Simulation summary

crystal	symmetry	theory	remark	result
ordered Ga$_{0.5}$Al$_{0.5}$BN$_{2}$	Pm, no. 6	GW (G0W0@r2SCAN)	-	theoretical band gap 5.30 eV
Mo$_{2}$RuCu	Fm$\bar{3}$m, no. 225	HSE06	-	formation energy 0.53 eV per atom
Cd3ZnO4	I4/mmm	LDA	-	density of states within about 0.2 eV of the Fermi level 0.111 states/eV per atom
Ca$_{2}$MgN$_{2}$	C2/m, no. 12	PBEsol	-	volume 17.0 Å³ per atom
La4S4TeSe	C2/m	PET-OMAD-S (machine-learned potential)	-	shear modulus (Hill average) 12.16 GPa; Young's modulus (Hill average) 33.12 GPa; highest zone-centre vibration of the computed cell 258.1 cm⁻¹; energy of mixing from La2S2Te and La2S2Se in the Immm structure 4.327 meV/atom; Poisson's ratio (Hill average) 0.362; longitudinal speed of sound in a polycrystal 3.593 km/s
GeSnO$_{3}$	R$\bar{3}$c, no. 167	r2SCAN	doubtful	electron effective mass 1.29 electron masses
ordered GeS$_{0.2}$Se$_{0.6}$Te$_{0.2}$	I4mm, no. 107	r2SCAN	-	density 5.386 g/cm³; mean distance to the nearest neighbour 2.560 Å; lattice constant a 4.022 Å; lattice constant c 28.96 Å; mean distance from the Ge site to its 6 nearest neighbours 2.876 Å
SrBiPO$_{6}$	P312, no. 149	MACE-MPA-0 (machine-learned potential)	-	elastic constant C44 35.95 GPa; Poisson's ratio (Hill average) 0.297; longitudinal speed of sound in a polycrystal 5.206 km/s; transverse speed of sound in a polycrystal 2.798 km/s; elastic Debye temperature 386.8 K